According to HSE06 (partly with r²SCAN force constants) + T-matrix and Boltzmann transport, the point defect O$_{\mathrm{C}}$ in diamond (carbon) (defect charge +1, spin moment 1 μ$_B$, 1×10²⁰ defects per cm³, phonon-electron scattering not included) (remark: the same calculation in r2SCAN missed its lab check on dopants that give free carriers; leaves out scattering by the defect's spin or reorientation; from a small supercell, whose images affect the defect strongly) has a relative decrease in lattice thermal conductivity κ$_L$ at 300 K of 62 % and a defect-induced thermal resistivity at 300 K of 0.62 m K/kW.
According to HSE06 (partly with r²SCAN force constants) + T-matrix and Boltzmann transport, Ir on Si's site in 3C-SiC in F-43m (charge +1, no free-carrier scattering, 1e20 defects/cm³) (remark: the same calculation in r2SCAN missed its lab check on dopants that give free carriers; the defect's scattering is probably a little low; from a small supercell, whose images affect the defect strongly) has a relative decrease in lattice thermal conductivity κ$_L$ at 300 K of 67 % and a defect-induced thermal resistivity at 300 K of 3.8 m K/kW.
According to PBEsol (partly with r²SCAN force constants) + T-matrix and Boltzmann transport, Na on B's site in BN in F-43m (charge -2, no free-carrier scattering, 1e20 defects/cm³) (remark: the same calculation in r2SCAN missed its lab check on dopants that give free carriers; the defect's scattering is probably a little low) has a relative decrease in lattice thermal conductivity κ$_L$ at 300 K of 59 % and a defect-induced thermal resistivity at 300 K of 1.7 m K/kW.
At the PBEsol (partly with r²SCAN force constants) + T-matrix and Boltzmann transport level, interstitial Ni in zinc-blende InP in F-43m (neutral, 1e20 defects/cm³) (remark: the same calculation in r2SCAN missed its lab check) shows a relative decrease in lattice thermal conductivity κ$_L$ at 300 K of 62 % and a defect-induced thermal resistivity at 300 K of 32 m K/kW.
According to HSE06 (partly with r²SCAN force constants) + T-matrix and Boltzmann transport, the point defect Ga$_{\mathrm{In}}$ in bixbyite indium sesquioxide (1 × 10²⁰ cm⁻³ neutral defects on S$_6$ indium sites) (remark: the same calculation in r2SCAN missed its lab check) has a relative decrease in lattice thermal conductivity κ$_L$ at 300 K of 2.4 % and a defect-induced thermal resistivity at 300 K of 1.9 m K/kW.
At the r²SCAN + T-matrix and Boltzmann transport level, Sr on Ga's site in zinc-blende GaAs in F-43m (charge -1, Sr relaxed off the site, no free-carrier scattering, 1e20 defects/cm³) (remark: this method missed its lab check on dopants that give free carriers; the defect's scattering is probably a little low; rough, as an atom is too loosely held to be harmonic) shows a relative decrease in lattice thermal conductivity κ$_L$ at 300 K of 61 % and a defect-induced thermal resistivity at 300 K of 37 m K/kW.
At the HSE06 (partly with r²SCAN force constants) + T-matrix and Boltzmann transport level, a substitutional vanadium impurity at the Al site in wurtzite aluminium nitride (neutral defect with 2 unpaired electrons, concentration 1 × 10²⁰ cm⁻³, directionally averaged) (remark: the same calculation in r2SCAN missed its lab check; leaves out scattering by the defect's spin or reorientation) shows a relative decrease in lattice thermal conductivity κ$_L$ at 300 K of 43 % and a defect-induced thermal resistivity at 300 K of 2.2 m K/kW.
At the r²SCAN + T-matrix and Boltzmann transport level, the point defect Si$_{\mathrm{Al}}$ in corundum (aluminium oxide) (charge state -1, free-carrier scattering neglected, defect concentration 1 × 10²⁰ cm⁻³, directionally averaged) (remark: this method missed its lab check on dopants that give free carriers; the defect's scattering is probably a little low) shows a relative decrease in lattice thermal conductivity κ$_L$ at 300 K of 28 % and a defect-induced thermal resistivity at 300 K of 9.9 m K/kW.
According to HSE06 (partly with r²SCAN force constants) + T-matrix and Boltzmann transport, Cu on Ge's site in zinc-blende GeSi in F-43m (ordered model, charge -1, no free-carrier scattering, 1e20 defects/cm³) (remark: the same calculation in r2SCAN missed its lab check on dopants that give free carriers; rough, as its electronic state depends on the k-points; the real, disordered material conducts heat much less well; the force constants are rough) has a relative decrease in lattice thermal conductivity κ$_L$ at 300 K of 77 % and a defect-induced thermal resistivity at 300 K of 26 m K/kW.
According to HSE06 (partly with r²SCAN force constants) + T-matrix and Boltzmann transport, the point defect Be$_{\mathrm{Al}}$ in zinc blende aluminium arsenide (net charge -1 per defect, number density 1 x 10^20/cm^3, scattering by free charge carriers excluded) (remark: the same calculation in r2SCAN missed its lab check on dopants that give free carriers; the defect's scattering is probably a little low) has a relative decrease in lattice thermal conductivity κ$_L$ at 300 K of 24 % and a defect-induced thermal resistivity at 300 K of 3.2 m K/kW.
According to PBEsol (partly with r²SCAN force constants) + T-matrix and Boltzmann transport, O on N's site in beta-Si3N4 in P63/m (2c (on the threefold axis) N site, charge -1, no free-carrier scattering, 1e20 defects/cm³, averaged over directions) (remark: the same calculation in r2SCAN missed its lab check on dopants that give free carriers; the defect's scattering is probably a little low; this method makes the pure crystal's conductivity far too high; a defect's relative effect may be much too large) has a relative decrease in lattice thermal conductivity κ$_L$ at 300 K of 44 %.
At the HSE06 (partly with r²SCAN force constants) + T-matrix and Boltzmann transport level, the point defect Li$_{\mathrm{Ga}}$ in rhombohedral IGZO in R3m (ordered approximant, 1e20 defects/cc, each with charge -2, excl. free-carrier scattering, directional avg.) (remark: the same calculation in r2SCAN missed its lab check on dopants that give free carriers; the defect's scattering is probably a little low; the real, disordered material conducts heat much less well; probably a little high, from the phonon mesh) shows a relative decrease in lattice thermal conductivity κ$_L$ at 300 K of 15 % and a defect-induced thermal resistivity at 300 K of 7.0 m K/kW.
According to r²SCAN + T-matrix and Boltzmann transport, interstitial Cr in cubic BAs in F-43m (neutral, 1e20 defects/cm³) (remark: this method missed its lab check) has a relative decrease in lattice thermal conductivity κ$_L$ at 300 K of 92 % and a defect-induced thermal resistivity at 300 K of 7.9 m K/kW.
At the r²SCAN + T-matrix and Boltzmann transport level, the point defect Co$_{\mathrm{Si}}$ in diamond cubic elemental silicon in Fd-3m (charge-neutral paramagnetic centers with 1 unpaired electron, N$_{def}$ = 1×10^20 cm^-3) (remark: this method missed its lab check; leaves out scattering by the defect's spin or reorientation; rough, as its electronic state depends on the k-points) shows a relative decrease in lattice thermal conductivity κ$_L$ at 300 K of 74 % and a defect-induced thermal resistivity at 300 K of 17 m K/kW.